Calculated properties

Crystal	System	Functional	Remark	Result
F on O's site in amorphous InGaZnO4 of low density (4.75 g/cm³)	charge -1, as a fluoride ion, with two electrons trapped near it, with F bonded to Ga at 1.95 Å, In at 2.22 Å	DFT-r2SCAN	a learned potential made the glass	wavenumber of the highest harmonic normal mode of the defect in a frozen host 338 1/cm; Bader effective charge of that F -0.80 e
O_i in a-In-Ga-Zn-O (In:Ga:Zn = 2:1:2)	charge -2, as an oxide ion, with O bonded to Zn at 1.97 Å, In at 2.07 Å, Zn at 2.09 Å, In at 2.13 Å	DFT-r2SCAN	a learned potential made the glass	wavenumber of the highest harmonic normal mode of the defect in a frozen host 586 1/cm; Bader effective charge of that O -1.30 e
F on O's site in amorphous In-Ga oxide (In:Ga = 3:1)	charge +1, as a fluoride ion, with F bonded to Ga at 1.89 Å, In at 2.23 Å, In at 2.49 Å	DFT-r2SCAN	a learned potential made the glass	wavenumber of the highest harmonic normal mode of the defect in a frozen host 428 1/cm; Bader effective charge of that F -0.79 e
one F atom replacing one O atom in amorphous In-Ga-Zn oxide (In:Ga:Zn atomic ratio 2:3:1)	charge -1, as a fluoride ion, with two electrons trapped near it, with F bonded to Ga at 2.05 Å, In at 2.27 Å, In at 2.35 Å	DFT-r2SCAN	a learned potential made the glass	wavenumber of the highest harmonic normal mode of the defect in a frozen host 331 1/cm; Bader effective charge of that F -0.81 e